| Compound | Symmetry | Case | Theory | Mass-weighted displacement ΔQ between charge states +1 and 0 [amu^½ Å] | Maximum atomic displacement between charge states +1 and 0 [Å] |
|---|---|---|---|---|---|
| diamond cubic Si | Fd-3m | Al on Si's site next to S on Si's site, net spin 0 μB at charge +1 and 1 μB at charge 0 | DD-r2SCAN | 2.24 | 0.24 |